Simulation summary

Q: What does HSE give for the (100) surface plane of Zr2Ta2WC5 (C2/m) (13.8 Å thin film) (remark: doubtful: it includes the strain energy of another functional's geometry)?
A: The γ_surf is 3.37 J m⁻².